At the LDA+SOC level, SnGe [P6_3/mmc] shows a density of states within about 0.2 eV of the Fermi level of 0.502 states/eV per atom and a mean Fermi velocity of 9.875 10⁵ m/s.
At the r²SCAN+D3(BJ) level, TaMoS3Se [P3m1] (-0.5% isotropic strain within the (0001) plane) shows a density of states within about 0.2 eV of the Fermi level of 0.408 states/eV per atom.